DFT results

We ran PET-OMat-S (machine-learned potential) on Na2AlScTe4 [P2/m] and found that its shear modulus (Hill average) is 19.06 GPa, its Young's modulus (Hill average) is 47.97 GPa, its Poisson's ratio (Hill average) is 0.259, its longitudinal speed of sound in a polycrystal is 3.591 km/s, its transverse speed of sound in a polycrystal is 2.049 km/s and its elastic Debye temperature is 221.4 K.